Computed values

## LiZnP(110)/Pr<sub>2</sub>O<sub>2</sub>Te(101), fit 2
r²SCAN+rVV10 with HSE06 band edges results
remark: 4f levels left out
valence offset (film less substrate): 0.738 eV
conduction offset (film less substrate): 0.343 eV

## SiS<sub>2</sub>(100)/MgF<sub>2</sub>(101)
r²SCAN+rVV10 with HSE06 band edges results
valence offset (film less substrate): 3.31 eV
conduction offset (film less substrate): -2.44 eV

## ZnSe(111)A/trigonal La<sub>2</sub>O<sub>3</sub>(0001)
r²SCAN+rVV10 with HSE06 band edges results
valence offset (film less substrate): 2.06 eV
conduction offset (film less substrate): -0.877 eV

## AlN(11-20)/Cs<sub>2</sub>TeCl<sub>6</sub>(100)
r²SCAN+rVV10 with HSE06 band edges results
valence offset (film less substrate): 0.814 eV
conduction offset (film less substrate): 3.27 eV